rhombohedral TaAl15Sb12As4 [R3m] was studied in r2SCAN+rVV10, where its volume per atom equals 28 A^3/atom.

Within r2SCAN+rVV10, cubic LuB12 [Fm-3m] (without spin polarization) is found to have a formation energy from the elements of -0.3 eV per atom.

Pd on Al's site in InAl3P4 [P-43m] was studied in r2SCAN, against HSE06's band edges, where its depth of the donor charge transition level from the CBM equals 1.75 eV, its EA − EV equals 1.16 eV, its energy separation between the deepest defect level and the nearest band edge equals 1.16 eV, its defect luminescence band maximum equals 1.04 eV and its classical barrier for nonradiative carrier capture equals 1.29 eV.

The (100) surface plane of tetragonal Ga4GeSb2Se [I-4] (slab: large) was studied in the study of adsorption in HSE06+D4 (starting from r2SCAN+rVV10's structures), where its HSE06-D4 adsorption energy of CO equals -0.48 eV.

The (100) surface plane of tetragonal Zr3TiO8 [I-42m] was studied in r2SCAN meta-GGA, where its γ_surf equals 1.5 J m-2.

Within PET-OMATPES, in a cluster expansion on structures that the potential relaxed and DFT didn't, cubic NiZnSb [F-43m] (pair: Ni Zn) (remark: or higher) is found to have a critical temperature for disordering predicted by a machine-learned interatomic potential's cluster expansion of 4000 K and a complete disordering temperature (MLIP-based cluster expansion) of 4000 K.

La2AuZn3 [Fmmm] was studied in RPBE, where its E_ads(N) from RPBE equals -1.17 eV.

tetragonal Cu2BeSnTe4 [I-4] was studied in r2SCAN meta-GGA, where its volume per atom equals 27 A^3/atom.

Within r2SCAN meta-GGA, Y2Co3Al [R-3m] is found to have a formation energy from the elements of -0.2 eV per atom.

orthorhombic V72MnGe23N24 [Fmm2] was studied in r2SCAN meta-GGA, where its volume per atom equals 12 A^3/atom.

Within r2SCAN meta-GGA, tetragonal Ti5Co2Zn4 [I4/mmm] is found to have a formation energy from the elements of -0.3 eV per atom.

monoclinic PrSc11Al12N24 [Pm] was studied in HSE06 hybrid DFT, where its density equals 3.62 g cm⁻³ and its energy relative to competing phases equals 210 meV/atom.

A beryllium interstitial in monoclinic HfNb5C6 [C2/m] was studied in r2SCAN meta-GGA, where its Be binding energy (one added atom) equals -2.71 eV, its ΔV_rel(Be_i) equals 8.9 Å^3 and its ΔM_tot of the cell on adding one Be atom equals 0.00 μ_B.

Within r2SCAN meta-GGA, tetragonal PbTiO3 [P4mm] is found to have a surface energy weighted by Wulff facet area fractions of 0.828 J m-2.

Within r2SCAN meta-GGA, Ag24CoP24S23 [P1] (remark: the magnetic order is undecided) is found to have a total magnetic moment per atom of 0.0 μB per atom.

Cu2HgSiSe4 [Pmn21] was studied in r2SCAN meta-GGA, where its total magnetic moment per atom equals 0.0 μB per atom.

Within band alignment in G0W0 (on r2SCAN's bands), the (110) surface plane of triclinic Na3LiTeO5 [P-1] is found to have a G₀W₀ ionization energy (IE) of the lowest-energy facet of 7.33 eV and an electron affinity from one-shot GW of 1.70 eV.

Within HSE06 with spin-orbit coupling where it matters, at 300 K, rhombohedral Zn3ScGaO6 [R3m] is found to have an electron density-of-states effective mass (HSE06) of 0.35 m_e.

Within the study of doping limits (r2SCAN, against HSE06's band edges), AgInW2O8 [P2/c] is found to have an n-type Fermi-level pinning position below the conduction band edge of 1.18 eV and a p-type doping limit relative to the valence band maximum of 1.28 eV.

trigonal Cs2Sn(NH2)6 [P-3] was studied in r2SCAN+rVV10, where its volume per atom equals 11 A^3/atom.

alpha-Bi2O2(SeO3) [Aem2] was studied in HSE06 hybrid DFT, where its calculated smallest direct band-gap energy Eg,dir equals 4.06 eV and its calculated electronic band gap Eg with SOC included equals 3.70 eV.

A neutral Bi vacancy in Bi2MgO5 [Pbca] (Bi-rich) was studied in r2SCAN meta-GGA, where its defect formation enthalpy ΔHf equals 6.5 eV.

Within r2SCAN meta-GGA, the (001) surface of TiGeSb [P4/nmm] is found to have a workfunction of 4.7 eV.

Within r2SCAN+rVV10, CuPt2Se4 [Fd-3m] is found to have a formation energy from the elements of -0.3 eV per atom.